crystal & symmetry & system & method & remark & γ_surf [J/m²] \\
\hline
rock salt LaTe(001) & - & 13.0 Å slab & RPBE & doubtful: it includes the strain energy of another functional's geometry & 0.22 \\
NiAg & P-6m2 & (11-20) surface, 4.0 Å film & EAM (force field) & - & 1.31 \\
CrSe(11-20) & P6₃/mmc & 7.4 Å slab & PET-OMat-S (machine-learned potential) & not the ground state & 0.40 \\
corundum-type Ga₂O₃(0001) & - & 6.7 Å slab & rev-vdW-DF2 & doubtful: it includes the strain energy of another functional's geometry & 1.23 \\
MoCo₂B₄(001) & Immm & 6.2 Å slab & GGA-PBEsol & - & 2.74 \\
Ti₂NO(11-20) & R-3m & 9.0 Å slab & DFT-LDA & doubtful: it includes the strain energy of another functional's geometry & 2.80 \\
Si₂CGe(100) & Pmn2₁ & 10.0 Å slab & GGA-PBEsol & doubtful: it includes the strain energy of another functional's geometry & 0.72 \\
galena (PbS) & - & (001) slab, 8.9 Å slab & WC & doubtful: it includes the strain energy of another functional's geometry & 0.37 \\
IrPtGe₂(100) & Pmn2₁ & 5.5 Å slab & GGA-PBEsol & - & 1.72 \\
ordered Sc₀.₅In₀.₅N(110) & P4/mmm & 4.6 Å slab & GGA-PBEsol & - & 1.03 \\
ordered Zr₀.₅Ti₀.₅Si₂(110) & F222 & 6.4 Å slab & GGA-PBE & - & 1.96 \\
ordered Cd₀.₅Zn₀.₅Te(100) & Pmn2₁ & 9.0 Å slab & RPBE & doubtful: it includes the strain energy of another functional's geometry & 0.07 \\
CsNa3O2 & C2/m & (100) surface, 6.7 Å film & GGA-PBEsol & - & 0.22 \\
B1 CsI(110) & - & 16.7 Å slab & GGA-PBEsol & - & 0.15 \\
ordered Zn₀.₅Hg₀.₅S₀.₅Te₀.₅(11-20) & P3m1 & 6.5 Å slab & r²SCAN & - & 0.23 \\
ZrNi₄As₂(001) & P4₂/mnm & 5.6 Å slab & SevenNet-0 (machine-learned potential) & - & 1.40 \\
tetragonal rutile VO₂(100) & - & 4.5 Å slab & r²SCAN & doubtful: it includes the strain energy of another functional's geometry & 0.89 \\
TiSi(010) & Cmmm & 10.5 Å slab & GGA-PBE & - & 1.15 \\
ordered Si₁.₅Ge₀.₅C(110) & C222₁ & 4.5 Å slab & GGA-PBEsol & - & 1.31 \\
YScAlN3 & P3m1 & (11-20) surface, 4.7 Å film & MACE-MPA-0+D3(BJ) (machine-learned potential) & - & 2.65 \\
ordered Mg₀.₅Zn₀.₅O(11-20) & R-3m & 5.9 Å slab & rigid-ion Morse (force field) & - & 1.96 \\
chalcopyrite AgInS2 & I-42d & (110) surface, 8.4 Å film & r²SCAN & doubtful: it includes the strain energy of another functional's geometry & 0.44 \\
SnPbSi₄Ge₆(010) & Cm & 12.2 Å slab & GGA-PBE & doubtful: it includes the strain energy of another functional's geometry & 0.94 \\
HfCoNiSi₂(100) & I-4m2 & 5.5 Å slab & MACE-MPA-0 (machine-learned potential) & - & 2.20 \\
CdAs₂O₆(11-20) & P-31m & 4.9 Å slab & GGA-PBEsol & - & 0.84 \\
Li₃AgPCl(11-20) & R3m & 14.2 Å slab & PET-OMat-S (machine-learned potential) & - & -0.60 \\
anti-rutile Ti₂N(001) & - & 7.6 Å slab & GGA-PBE & - & 2.68 \\
IrCu₂Al₃(100) & Cmmm & 6.3 Å slab & r²SCAN & doubtful: it includes the strain energy of another functional's geometry & 1.34 \\
CuZn(10-10) & R-3m & 6.0 Å slab & GGA-PBEsol & - & 1.33 \\
chalcopyrite MgSnAs₂(110) & I-42d & 8.7 Å slab & revPBE+D3(BJ) & doubtful: it includes the strain energy of another functional's geometry & 0.81 \\
MoSi₃C₄(11-20) & P3m1 & 6.2 Å slab & GGA-PBEsol & - & 2.45 \\
NaFeAs(100) & P4/nmm & 3.9 Å slab & WC & doubtful & 1.14 \\